DFT results

According to r²SCAN+U, CrV2O5 (Cc, No. 9) has a Pugh ratio (K/G) of 2.18, a speed of sound (longitudinal) of 8.50 km/s, a sound velocity v_T (shear mode) of 4.54 km/s, a v_m of 5.07 km/s, a Debye temp. of 697 K and a minimal lattice thermal conductivity (k_min) of 2.1 W/m·K. At the r2SCAN level, SrCuInP2 (C2/m, No. 12) shows a VB1–VB2 splitting of 0.36 eV. At the r2SCAN level, SrIn2SnO6 (R-3, No. 148) shows a Pugh ratio (K/G) of 1.92, a speed of sound (longitudinal) of 5.38 km/s, a sound velocity v_T (shear mode) of 2.98 km/s, a v_m of 3.32 km/s, a Debye temp. of 396 K and a minimal lattice thermal conductivity (k_min) of 1.0 W/m·K. At the r²SCAN+rVV10 level, Au3Ge2Bi2 (C2/m) shows a mean net atomic charge of Au from Bader analysis of -0.61 e, a mean net atomic charge of Ge from Bader analysis of 0.44 e and a mean net atomic charge of Bi from Bader analysis of 0.47 e.